DFT results

Task: estimate the hybrid DFT (HSE06) result for interstitial Ag in alpha-Ga2O3 in R-3c.
Answer: nearest-neighbour Ag–O distance, charge state +3 2.03 Å, nearest-neighbour Ag–O distance, charge state +2 2.10 Å and nearest-neighbour Ag–O distance, charge state +1 2.19 Å

Task: estimate the DFT (r2SCAN) result for a silver interstitial in B-Nb2O5.
Answer: nearest-neighbour Ag–O distance, charge state +5 1.95 Å, nearest-neighbour Ag–O distance, charge state +4 1.98 Å, nearest-neighbour Ag–O distance, charge state +2 2.03 Å and nearest-neighbour Ag–O distance, charge state +1 2.07 Å